When gaseous Cu(hfac)2 (name: bis(hexafluoroacetylacetonato)copper) is calculated with binary-encounter-Bethe (BEB) theory on Hartree-Fock orbitals with an ωB97M-V threshold (remark: not checked against measurements), the total electron-impact ionization cross section at 70 eV is 28.5 Å², the total electron-impact ionization cross section at 100 eV is 31.0 Å², the total electron-impact ionization cross section at 200 eV is 28.9 Å², the total electron-impact ionization cross section at 500 eV is 19.4 Å² and the total electron-impact ionization cross section at 1000 eV is 12.5 Å².
We ran binary-encounter-Bethe (BEB) theory on G0W0 levels//ωB97X-D3(BJ) on gaseous AlS (name: aluminium monosulfide) (remark: not checked against measurements) and found that its total electron-impact ionization cross section at 70 eV is 8.11 Å², its total electron-impact ionization cross section at 100 eV is 7.27 Å², its total electron-impact ionization cross section at 200 eV is 5.14 Å², its total electron-impact ionization cross section at 500 eV is 2.76 Å² and its total electron-impact ionization cross section at 1000 eV is 1.61 Å².